Relaxed structures from a DFT study of the reaction F* + SiMe3* → SiMe3F (ligand's removal by a reducing agent's fragment; following SiMe3F → SiMe3* + F*; the grafted Si is bonded to three W of the surface) on bare W(110)

They can include metastable forms and reference structures, such as a clean host or a free molecule. Learned potentials proposed many of the starting structures, and made any amorphous part.

A slab (C3FH9SiW64), relaxed in r2SCAN+rVV10 with the first 32 atoms held:
78
Lattice="10.9511 0 0 -3.6504 10.3248 0 0 0 25" pbc="T T F"
W 0.913 1.291 6
W 3.65 1.291 6
W 6.388 1.291 6
W 9.126 1.291 6
W 0 3.872 6
W 2.738 3.872 6
W 5.475 3.872 6
W 8.213 3.872 6
W -0.913 6.453 6
W 1.825 6.453 6
W 4.563 6.453 6
W 7.301 6.453 6
W -1.825 9.034 6
W 0.913 9.034 6
W 3.65 9.034 6
W 6.388 9.034 6
W 0 0 8.235
W 2.738 0 8.235
W 5.476 0 8.235
W 8.213 0 8.235
W -0.913 2.581 8.235
W 1.825 2.581 8.235
W 4.563 2.581 8.235
W 7.301 2.581 8.235
W -1.825 5.162 8.235
W 0.913 5.162 8.235
W 3.65 5.162 8.235
W 6.388 5.162 8.235
W -2.738 7.744 8.235
W 0 7.744 8.235
W 2.738 7.744 8.235
W 5.475 7.744 8.235
W 0.909 1.292 10.478
W 3.633 1.295 10.474
W 6.385 1.3 10.482
W 9.114 1.299 10.478
W 0.006 3.861 10.48
W 2.738 3.87 10.494
W 5.467 3.869 10.496
W 8.218 3.865 10.474
W 1.837 6.449 10.479
W -0.908 6.451 10.474
W 4.559 6.456 10.467
W 7.304 6.453 10.475
W -1.826 9.029 10.479
W 0.913 9.033 10.468
W 3.651 9.039 10.465
W 6.388 9.038 10.481
W 8.187 0.001 12.634
W 10.941 0.001 12.629
W 10 2.59 12.628
W -1.807 5.172 12.634
W 6.426 5.233 12.585
W -0.001 7.734 12.64
W 2.737 7.749 12.627
W -2.728 7.751 12.646
W 5.473 7.764 12.627
W -0.918 10.298 12.611
W 1.809 10.276 12.608
W 1.84 2.562 12.742
W 4.565 2.57 12.657
W 7.313 2.56 12.698
W 0.909 5.164 12.651
W 3.667 5.2 12.748
F 5.919 2.779 14.31
H 4.654 5.319 14.583
H 1.942 1.633 14.65
Si 2.113 4.341 14.833
C 3.853 4.982 15.314
C 2.048 2.502 15.36
H 2.961 2.26 15.908
H 4.372 4.193 15.861
H 3.722 5.865 15.942
H 0.981 6.283 15.947
H 1.174 2.386 16.005
H -0.061 4.853 15.972
C 0.968 5.2 16.074
H 1.32 4.959 17.084

A slab (C3FH9SiW64), relaxed in r2SCAN+rVV10 with the first 32 atoms held:
78
Lattice="10.9511 0 0 -3.6504 10.3248 0 0 0 25" pbc="T T F"
W 0.913 1.291 6
W 3.65 1.291 6
W 6.388 1.291 6
W 9.126 1.291 6
W 0 3.872 6
W 2.738 3.872 6
W 5.475 3.872 6
W 8.213 3.872 6
W -0.913 6.453 6
W 1.825 6.453 6
W 4.563 6.453 6
W 7.301 6.453 6
W -1.825 9.034 6
W 0.913 9.034 6
W 3.65 9.034 6
W 6.388 9.034 6
W 0 0 8.235
W 2.738 0 8.235
W 5.476 0 8.235
W 8.213 0 8.235
W -0.913 2.581 8.235
W 1.825 2.581 8.235
W 4.563 2.581 8.235
W 7.301 2.581 8.235
W -1.825 5.162 8.235
W 0.913 5.162 8.235
W 3.65 5.162 8.235
W 6.388 5.162 8.235
W -2.738 7.744 8.235
W 0 7.744 8.235
W 2.738 7.744 8.235
W 5.475 7.744 8.235
W 0.911 1.289 10.479
W 3.65 1.285 10.469
W 6.36 1.309 10.484
W 9.12 1.293 10.47
W 0 3.872 10.472
W 2.763 3.853 10.495
W 5.464 3.876 10.481
W 8.212 3.872 10.467
W 1.835 6.446 10.477
W -0.911 6.452 10.472
W 4.57 6.453 10.482
W 7.299 6.464 10.479
W -1.822 9.03 10.477
W 0.914 9.033 10.465
W 3.656 9.03 10.474
W 6.39 9.036 10.477
W -0.001 0.004 12.628
W 8.205 0.021 12.608
W 1.807 2.556 12.612
W 7.306 2.599 12.615
W 10.033 2.586 12.636
W -1.824 5.166 12.636
W 0.893 5.155 12.615
W 6.419 5.17 12.631
W -2.717 7.742 12.634
W 0.002 7.733 12.642
W 2.711 7.758 12.605
W -0.918 10.305 12.617
W 1.817 10.306 12.621
W 3.646 5.167 12.717
W 5.485 7.766 12.738
W 4.562 2.552 12.877
H 2.726 4.884 14.596
H 5.348 8.701 14.64
F 4.582 2.562 14.778
Si 5.196 5.999 14.815
C 3.486 5.312 15.316
C 5.244 7.833 15.353
H 2.922 6.087 15.837
H 6.379 4.052 15.858
H 7.422 5.492 15.866
H 4.322 8.069 15.889
H 3.677 4.455 15.965
C 6.4 5.134 15.993
H 6.109 7.96 16.007
H 6.073 5.36 17.015

A slab (C3FH9SiW64), relaxed in r2SCAN+rVV10 with the first 32 atoms held:
78
Lattice="10.9511 0 0 -3.6504 10.3248 0 0 0 25" pbc="T T F"
W 0.913 1.291 6
W 3.65 1.291 6
W 6.388 1.291 6
W 9.126 1.291 6
W 0 3.872 6
W 2.738 3.872 6
W 5.475 3.872 6
W 8.213 3.872 6
W -0.913 6.453 6
W 1.825 6.453 6
W 4.563 6.453 6
W 7.301 6.453 6
W -1.825 9.034 6
W 0.913 9.034 6
W 3.65 9.034 6
W 6.388 9.034 6
W 0 0 8.235
W 2.738 0 8.235
W 5.476 0 8.235
W 8.213 0 8.235
W -0.913 2.581 8.235
W 1.825 2.581 8.235
W 4.563 2.581 8.235
W 7.301 2.581 8.235
W -1.825 5.162 8.235
W 0.913 5.162 8.235
W 3.65 5.162 8.235
W 6.388 5.162 8.235
W -2.738 7.744 8.235
W 0 7.744 8.235
W 2.738 7.744 8.235
W 5.475 7.744 8.235
W 0.901 1.296 10.477
W 3.651 1.289 10.462
W 6.367 1.301 10.494
W 9.115 1.296 10.485
W 0.003 3.873 10.469
W 2.767 3.856 10.487
W 5.48 3.871 10.466
W 8.226 3.869 10.477
W -0.914 6.456 10.479
W 1.825 6.451 10.477
W 4.563 6.453 10.474
W 7.303 6.454 10.469
W -1.826 9.032 10.47
W 0.911 9.033 10.472
W 3.648 9.036 10.474
W 6.381 9.042 10.484
W 1.836 2.575 12.589
W 7.299 2.605 12.638
W -1.824 5.178 12.628
W 0.92 5.166 12.624
W 3.663 5.18 12.62
W 6.4 5.169 12.614
W -0.002 7.74 12.639
W 2.733 7.739 12.628
W 5.479 7.73 12.618
W 8.207 7.74 12.645
W -3.632 10.303 12.609
W -0.924 10.311 12.614
W 1.796 10.309 12.61
W -0.904 2.596 12.742
W 4.548 10.311 12.74
W 4.568 2.578 12.895
H 0.082 2.758 14.598
H 4.668 9.388 14.65
Si 8.496 1.774 14.835
F 4.484 2.579 14.785
C -0.707 2.395 15.321
C 4.751 10.26 15.36
H -0.189 1.594 15.852
H 5.649 10.016 15.931
H 6.34 2.345 15.997
H -0.843 3.26 15.973
H 7.433 3.734 15.964
H 3.862 10.149 15.984
C 7.381 2.651 16.084
H 7.745 2.392 17.084

A slab (C3FH9SiW64), relaxed in r2SCAN+rVV10 with the first 32 atoms held:
78
Lattice="10.9511 0 0 -3.6504 10.3248 0 0 0 25" pbc="T T F"
W 0.913 1.291 6
W 3.65 1.291 6
W 6.388 1.291 6
W 9.126 1.291 6
W 0 3.872 6
W 2.738 3.872 6
W 5.476 3.872 6
W 8.213 3.872 6
W -0.913 6.453 6
W 1.825 6.453 6
W 4.563 6.453 6
W 7.301 6.453 6
W -1.825 9.034 6
W 0.913 9.034 6
W 3.65 9.034 6
W 6.388 9.034 6
W 0 0 8.235
W 2.738 0 8.235
W 5.476 0 8.235
W 8.213 0 8.235
W -0.913 2.581 8.235
W 1.825 2.581 8.235
W 4.563 2.581 8.235
W 7.301 2.581 8.235
W -1.825 5.162 8.235
W 0.913 5.162 8.235
W 3.65 5.162 8.235
W 6.388 5.162 8.235
W -2.738 7.744 8.235
W 0 7.744 8.235
W 2.738 7.744 8.235
W 5.476 7.744 8.235
W 0.903 1.298 10.468
W 3.661 1.289 10.482
W 6.383 1.282 10.495
W 9.119 1.293 10.478
W 0.001 3.874 10.473
W 2.752 3.867 10.476
W 5.473 3.874 10.474
W 8.224 3.874 10.477
W -0.915 6.455 10.479
W 1.828 6.451 10.482
W 4.562 6.451 10.477
W 7.302 6.456 10.471
W -1.825 9.034 10.471
W 0.913 9.026 10.475
W 3.641 9.038 10.481
W 6.378 9.041 10.48
W 1.848 2.568 12.601
W 7.34 2.635 12.617
W 3.666 5.139 12.641
W -1.826 5.187 12.632
W 0.923 5.167 12.629
W 6.393 5.167 12.634
W -0.005 7.735 12.636
W 5.471 7.726 12.617
W 8.204 7.731 12.645
W 2.721 7.755 12.632
W -3.641 10.308 12.605
W -0.964 10.297 12.609
W 8.206 0 12.741
W -0.891 2.594 12.739
W 4.548 2.577 12.706
W 1.827 10.305 12.683
F 4.998 1.25 14.328
H 0.074 2.736 14.621
H 4.675 9.402 14.649
Si 8.484 1.791 14.826
C -0.725 2.394 15.341
C 4.693 10.282 15.354
H -0.225 1.589 15.884
H 6.299 2.411 15.904
H 7.439 3.769 15.941
H 3.766 10.173 15.92
C 7.343 2.687 16.043
H -0.854 3.266 15.985
H 5.554 10.048 15.985
H 7.649 2.402 17.056
